First-principles data

[rev-vdW-DF2] p(2×2) asymmetric-dimer phase of bare Si(100), band of the antisymmetric N-C stretch of CH3 bonded to N (mixed with the skeletal bend at Si bonded to N and three Si; rock of CH3 bonded to N; one mode per cell) at the reacting site after the step SiMe3(NMe2) → SiMe3* + NMe2*, 1.2 nm² supercell (remark: the product may have lower forms): harmonic wavenumber = 1161 cm⁻¹